Calculated properties

A freestanding 1.84-nm-thick (111)-oriented thin film of CoSi2 (Fm-3m) (slab of 18 atomic planes cleaved to leave Si 0.77 Å above the underlying Co plane on each face, conduction along [10-1] at 300 K) was studied in r2SCAN (remark: not checked against measurements), where its ballistic conductance per unit width equals 19.4 G₀/nm, its ballistic conductance normalised to cross-sectional area equals 0.818 ×10¹⁵ S/m², its ballistic G/A as a fraction of the bulk value equals 1.02 and its conductivity normalised by its bulk value at the same constant τ equals 0.776.
A freestanding 1.09-nm-thick (110)-oriented thin film of Ir (Fm-3m) (8 atomic layers thick, top surface covered by an ordered nitrogen overlayer at 9.5 atoms nm⁻², T = 300 K, current ∥ [001]) was studied in PBEsol + non-self-consistent spin-orbit coupling on rescaled r2SCAN geometries (remark: not checked against measurements), where its width-normalised ballistic conductance for a chemical potential shift of -0.2 eV equals 11.9 G₀/nm, its width-normalised ballistic conductance for a chemical potential shift of -0.1 eV equals 11.5 G₀/nm, its width-normalised ballistic conductance for a chemical potential shift of +0.1 eV equals 10.8 G₀/nm and its width-normalised ballistic conductance for a chemical potential shift of +0.2 eV equals 11.2 G₀/nm.